First-principles data

3R-ZrCl2
functional: HSE06 + SOC
Seebeck coefficient S (undoped, DOS scattering, 900 K): 422 μV K⁻¹

BaCa2(CO3)2F2 (#63), conduction electrons
functional: r²SCAN + SOC
Seebeck coefficient α for a doping density of 1e+18/cm³ at 600 K: -684 μV K⁻¹
Seebeck coefficient α for a doping density of 1e+19/cm³ at 600 K: -485 μV K⁻¹
Seebeck coefficient α for a doping density of 1e+20/cm³ at 600 K: -290 μV K⁻¹
Seebeck coefficient α for a doping density of 1e+21/cm³ at 600 K: -107 μV K⁻¹

CuPSe (Pnma), at 300 K
functional: r2SCAN
phonon frequency at 50% of cumulative κ_lat (grain size 100 nm): 65 1/cm
phonon frequency at 90% of cumulative κ_lat (grain size 100 nm): 150 1/cm

Cu2ZnSiTe3S (#8)
functional: r2SCAN
remark: signs depend on the cell's orientation
second-order non-linear optical coefficient d32: 141 pm/V
second-order non-linear optical coefficient d31: -60.3 pm/V
second-order non-linear optical coefficient d33: 50.4 pm/V
second-order non-linear optical coefficient d13: -29.6 pm/V
second-order non-linear optical coefficient d11: -10.9 pm/V
second-order non-linear optical coefficient d12: -9.15 pm/V

ordered Hf0.5Ti0.5O2 (#18), conduction electrons
functional: HSE06 + SOC
Seebeck coefficient α for a doping density of 1e+18/cm³ at room temperature: -734 μV K⁻¹
Seebeck coefficient α for a doping density of 1e+19/cm³ at room temperature: -536 μV K⁻¹
Seebeck coefficient α for a doping density of 1e+20/cm³ at room temperature: -340 μV K⁻¹
Seebeck coefficient α for a doping density of 1e+21/cm³ at room temperature: -160 μV K⁻¹

Sr2BiTaO6 (#12)
functional: r2SCAN
remark: has imaginary modes
largest imaginary phonon frequency: -82 1/cm
maximum phonon frequency: 784 1/cm

AgPtF5 (#15), free holes
functional: r²SCAN + SOC
remark: The undoped crystal's own electrons and holes change the coefficient by 10 μV/K or more up to 10²⁰ per cm³ at 600 K and up to 10²¹ at 900 K, and the second set's often at heavier doping and lower temperature too. Those values, of which some even have their sign reversed, hang on the gap, and on giving electrons and holes the same relaxation time. r2SCAN usually makes a gap too narrow. HSE06 gives these bands a gap of 1.82 eV; The holes are so heavy that they may hop rather than move in bands, which the calculation assumes
Seebeck coefficient α for a doping density of 1e+18/cm³ at 900 K: -330 μV K⁻¹
Seebeck coefficient α for a doping density of 1e+19/cm³ at 900 K: -325 μV K⁻¹
Seebeck coefficient α for a doping density of 1e+20/cm³ at 900 K: -234 μV K⁻¹
Seebeck coefficient α for a doping density of 1e+21/cm³ at 900 K: 177 μV K⁻¹

HfZrS6 (Pm), holes
functional: HSE06 + SOC
Seebeck coefficient α for a doping density of 1e+18/cm³ at 900 K: 748 μV K⁻¹
Seebeck coefficient α for a doping density of 1e+19/cm³ at 900 K: 550 μV K⁻¹
Seebeck coefficient α for a doping density of 1e+20/cm³ at 900 K: 353 μV K⁻¹
Seebeck coefficient α for a doping density of 1e+21/cm³ at 900 K: 168 μV K⁻¹

ordered HgSe0.5S0.5 (#122), conduction electrons
functional: HSE06 + SOC
Seebeck coefficient α for a doping density of 1e+18/cm³ at room temperature: -73 μV K⁻¹
Seebeck coefficient α for a doping density of 1e+19/cm³ at room temperature: -35 μV K⁻¹

YAlO3 (#167), conduction electrons
functional: r²SCAN + SOC
Seebeck coefficient α for a doping density of 1e+18/cm³ at 900 K: -751 μV K⁻¹
Seebeck coefficient α for a doping density of 1e+19/cm³ at 900 K: -553 μV K⁻¹
Seebeck coefficient α for a doping density of 1e+20/cm³ at 900 K: -356 μV K⁻¹
Seebeck coefficient α for a doping density of 1e+21/cm³ at 900 K: -169 μV K⁻¹

ThNBr (#129), 300 K
functional: r²SCAN+rVV10
median free path ℓ of the phonons that carry heat: 23 nm
median speed of heat-carrying phonons: 2.4 km/s
κ-weighted median phonon relaxation time: 11 ps

C6H3KN2O4 (#9), conduction electrons
functional: HSE06 + SOC
maximum PF/τ at room temperature: 8.5 ×10¹⁰ W/(m K² s)
maximum PF/τ at 600 K: 17 ×10¹⁰ W/(m K² s)
maximum PF/τ at 900 K: 21 ×10¹⁰ W/(m K² s)

MgGeP2 (#115)
functional: r2SCAN
maximum phonon frequency: 438 1/cm
frequency of the highest longitudinal optical (LO) mode at the Γ point: 438 1/cm
phonon band center: 253 1/cm
Debye temperature from the first moment of the phonon density of states: 486 K
largest phonon DOS gap: 0 1/cm
ZPE: 47.1 meV/atom

Hg2ZnO3 (#36)
functional: r²SCAN + SOC
remark: The undoped crystal's own electrons and holes change the coefficient by 10 μV/K or more up to 10²⁰ per cm³ at 300 K, up to 10²⁰ at 600 K and up to 10²¹ at 900 K, and the second set's often at heavier doping and lower temperature too. Those values, of which some even have their sign reversed, hang on the gap, and on giving electrons and holes the same relaxation time. r2SCAN usually makes a gap too narrow. HSE06 gives these bands a gap of 0.08 eV
relaxation-time-normalized electrical conductivity of the undoped crystal at room temperature: 0.97 ×10¹⁸ per Ω m s
relaxation-time-normalized electrical conductivity of the undoped crystal at 600 K: 3.6 ×10¹⁸ per Ω m s
relaxation-time-normalized electrical conductivity of the undoped crystal at 900 K: 7.1 ×10¹⁸ per Ω m s

LaRhTeO6 (P-31c)
functional: r2SCAN
one-dimensional rms displacement of La atoms at 298 K: 0.076 Å
one-dimensional rms displacement of Rh atoms at 298 K: 0.061 Å
one-dimensional rms displacement of Te atoms at 298 K: 0.061 Å
one-dimensional rms displacement of O atoms at 298 K: 0.086 Å

SrCa2O3 (P-3m1)
functional: r2SCAN
averaged Sr self-IFC: 146 N/m
averaged Ca self-IFC: 136 N/m
averaged O self-IFC: 109 N/m